Computed values

ytterbium platinum germanide (Yb2PtGe6) (Amm2, no. 38); DFT-r2SCAN; states at Fermi level with spin-orbit coupling: 1.25 per eV per atom
Y3As2Te (P-3m1, no. 164); r2SCAN+rVV10; volume: 25.9 Å³ per atom
intermetallic Mg2MoGa3 (Cmcm, no. 63); DFT-r2SCAN; formation energy: -0.22 eV per atom
intermetallic Zr2Mn2Sn (Cmmm, no. 65); DFT-r2SCAN; resistivity times mean free path along worst axis: 32.0 ×10⁻¹⁶ Ω m²
intermetallic CoAu5 (P4/mmm, no. 123); DFT-r2SCAN; bulk modulus: 152 GPa
intermetallic CaPd3Bi3 (C2/m, no. 12); DFT-r2SCAN; mean Bader charge (Ca): 1.41 e; mean Bader charge (Pd): -0.56 e; mean Bader charge (Bi): 0.09 e
CPONCl2 (P21/c); r2SCAN+rVV10; field gradient Vzz (C): -3.50 ×10²¹ V/m²; field gradient's asymmetry (C): 0.12; field gradient Vzz (P): -11.8 ×10²¹ V/m²; field gradient's asymmetry (P): 0.14; field gradient Vzz (O): 6.61 ×10²¹ V/m²; field gradient's asymmetry (O): 0.25
intermetallic In14SnBi (P4/mmm, no. 123); DFT-r2SCAN; mean Bader charge (In): 0.03 e; mean Bader charge (Sn): -0.15 e; mean Bader charge (Bi): -0.26 e
CsBaVSe4 (P21/m); r2SCAN+SOC; valence spin splitting: 0.00 meV; valence spin splitting coefficient α: 0.00 eV Å; conduction spin splitting: 0.00 meV; conduction spin splitting coefficient α: 0.00 eV Å
C4H12Cl4FeP (P6_3mc, no. 186); r2SCAN+rVV10; distance to the next valence band of its spin: 0.00 eV
sodium europium aluminum phosphide (NaEu2AlP3) (C2/m, no. 12); DFT-r2SCAN; magnetisation: 1.02 T; spin polarisation at Fermi level: 88 %
CoNi9Cu2 (P4/mmm); DFT-r2SCAN; mean Bader charge (Co): 0.24 e; mean Bader charge (Ni): -0.03 e; mean Bader charge (Cu): 0.04 e
Ce2CdN2Te2 (P42/nmc); DFT-r2SCAN; field gradient Vzz (Cd): -5.05 ×10²¹ V/m²; field gradient's asymmetry (Cd): 0.00; field gradient Vzz (N): 0.60 ×10²¹ V/m²; field gradient's asymmetry (N): 0.01; quadrupole coupling size (N): 0.294 MHz; highest NQR line (N): 0.221 MHz
C17H18O4 (Cc, no. 9); r2SCAN+rVV10; mean Bader charge (C): 0.19 e; mean Bader charge (H): 0.08 e; mean Bader charge (O): -1.17 e
strontium magnesium bismuth hydride (SrMgBiH) (P4/nmm, no. 129); DFT-r2SCAN; bulk over shear modulus: 1.42; longitudinal sound speed: 3.52 km/s; transverse sound speed: 2.12 km/s; mean sound speed: 2.34 km/s; Debye temperature: 241 K; minimum lattice thermal conductivity: 0.52 W/(m K)
Sc4Co3Pt (Pmmm); DFT-r2SCAN; colour CIELAB (L*): 73; colour CIELAB (a*): 5; colour CIELAB (b*): -3; colour CIELAB (C*): 6